Calculated properties

Within DFT (r2SCAN), Hg2La (space group P6/mmm, No. 191) is found to have a field gradient Vzz (La) of 6.22 ×10²¹ V/m², a field gradient's asymmetry (La) of 0.00, a quadrupole coupling size (La) of 31.0 MHz and a highest NQR line (La) of 6.64 MHz.
Within r2SCAN+rVV10, Cu2Bi2SrO4Se2 (space group I4/mmm, No. 139) is found to have a field gradient Vzz (O) of 8.42 ×10²¹ V/m², a field gradient's asymmetry (O) of 0.86, a quadrupole coupling size (O) of 5.21 MHz, a highest NQR line (O) of 1.41 MHz, a field gradient Vzz (Se) of -13.1 ×10²¹ V/m² and a field gradient's asymmetry (Se) of 0.00.
Within DFT (r2SCAN), antiperovskite Sc3InC (space group Pm-3m) is found to have a field gradient Vzz (Sc) of -10.1 ×10²¹ V/m², a field gradient's asymmetry (Sc) of 0.00, a quadrupole coupling size (Sc) of 53.7 MHz, a highest NQR line (Sc) of 11.5 MHz, a field gradient Vzz (In) of 0.00 ×10²¹ V/m² and a field gradient Vzz (C) of 0.00 ×10²¹ V/m².
Tl2Pd3(P2O7)2 (space group Imma) was studied in DFT (r2SCAN), where its field gradient Vzz (Tl) equals -6.24 ×10²¹ V/m², its field gradient's asymmetry (Tl) equals 0.66, its field gradient Vzz (P) equals 4.83 ×10²¹ V/m² and its field gradient's asymmetry (P) equals 0.11.